Crystal  Symmetry  System  Method  Energy of cleavage [J/m^2]
CuSe (cupric selenide)  #129  2D form, number of layers: 1  PBE+D3(BJ)  0.7
Bi₂Te₂S  #166  2D form, number of layers: 1  LDA  0.3
HfTi₃N₄Cl₄  #35  2D form, 2L  PET-OMAD-S+D3(BJ) (machine-learned potential)  0.4
BiSbSeTe₂  #160  2D form, 3L  PET-OMAD-S+D3(BJ) (machine-learned potential)  0.7
BiVC2  P3m1  sheet, 1 layer  PBE+D3(BJ)  0.7
HfZr2TiS8  Amm2  sheet, 2 layers  PBE+D3(BJ)  0.4
FeCl₂ (iron dichloride)  #166  2D form, 3L  rev-vdW-DF2  0.2
3R-moly disulfide  #160  2D form, 2L  PET-MAD-S 1.6+D3(BJ) (machine-learned potential)  0.5